Simulation summary

Calculations on ordered Sn0.5Si0.5S2 in P-3m1, #164 with LDA yield a V/N of 45.7 Å³/atom.

Calculations on Cu2Zn3O4Cl2 in I4/mmm, #139 with PBEsol+D3(BJ) yield an average DOS within approximately ±0.4 eV of the Fermi level of 0.165 states/eV per atom.

With PBE, we obtain for alpha-CdSO4 (remark: doubtful) a hole effective mass (harmonic mean over directions) of 5.958 m₀.

With PBE, we obtain for YCrO4 in I41/a (-2% biaxial strain in the (001) plane) a magnetization M of 0.17 μB/atom.